Compound, Symmetry, Case, Functional, Remark, Result
monoclinic AgZnBi, C2/m, +1.2% biaxial strain in the (010) plane, HISS, -, calculated band-gap energy 0.00 eV
anti-CdI2-type Ta₂C, -, -1.5% biaxial strain in the (10-10) plane, v2-sregTM, doubtful, mean carrier speed at the Fermi energy 4.237 10⁵ m/s
hexagonal MoPt₇, P6̄m2, -, HSE06, -, stiffness matrix element C33 384.3 GPa; stiffness matrix element C44 44.04 GPa; ν_VRH 0.389; polycrystalline longitudinal elastic wave velocity v_l 4.325 km s⁻¹; S-wave velocity of the polycrystalline material 1.846 km s⁻¹; elastic-constant Debye temperature T_D 251.1 K
rhombohedral Cd₄PbTe₅, R3̄m, -, r²SCAN, -, a-axis lattice constant 4.357 Å; length of lattice vector c 53.51 Å; calculated density 7.332 g/cc; average nearest-neighbour interatomic distance 3.060 Å
trigonal BiSbSe₂Te, P3m1, -, vdW-DF3-opt2, -, ΔE_f -0.29 eV/atom
Ir3AgCu2Al2, Pmmm, -, r2SCAN+rVV10, -, mean atomic volume 13.4 Å^3/atom
Hg4SSe2Te, R3m, +0.75% biaxial strain in the (10-10) plane, r²SCAN, -, mean atomic volume 30.4 Å^3/atom
rhombohedral SrFeBi₂O₆, R3, +2% uniaxial strain along [0001], PBEsol, -, "maximum local spin moment 3.752 Bohr magnetons; strain energy 1.246 meV per atom; σ (uniaxial, tension positive) 1.519 GPa"